Simulation summary

3C-SiC (F-43m) at a substitutional Bi doping level of 7.6×10²⁰/cm³ (1.56% of C sites), periodic array of neutral dopants, at the undoped r2SCAN lattice, no spin-orbit coupling by HSE06 on r2SCAN geometries (remark: not checked against measurements) → Fermi level above the conduction band edge (undoped host with as many electrons in rigid bands) 0.431 eV, density of states at the Fermi level (undoped host with as many electrons in rigid bands) 2.8e+21 per eV per cm³
3C-SiC (F-43m) with Te on 3.12% of the Si sites (1.5×10²¹ cm⁻³), periodic array of neutral dopants, at the undoped r2SCAN lattice, site symmetry -43m, no spin-orbit coupling by LAK on r2SCAN geometries (remark: not checked against measurements; another form is close in energy, and other methods may prefer it) → Fermi level above the conduction band edge 0.883 eV
Si:As (Fd-3m, [As] = 7.7×10²⁰ cm⁻³, 1.56% of Si sites), periodic array of neutral dopants, at the undoped r2SCAN lattice, no spin-orbit coupling by HSE06 on r2SCAN geometries (remark: not checked against measurements) → Fermi level above the conduction band edge (undoped host with as many electrons in jellium) 0.245 eV
SiGe:Sb (F-43m, N_Sb = 3.7×10²⁰ cm⁻³, 1.56% of Ge sites), ordered alloy, periodic array of neutral dopants, at the undoped r2SCAN lattice, no spin-orbit coupling by HSE06 on r2SCAN geometries (remark: not checked against measurements) → Fermi level above the conduction band edge (undoped host with as many electrons in rigid bands) 0.155 eV, density of states at the Fermi level (undoped host with as many electrons in rigid bands) 3.6e+21 per eV per cm³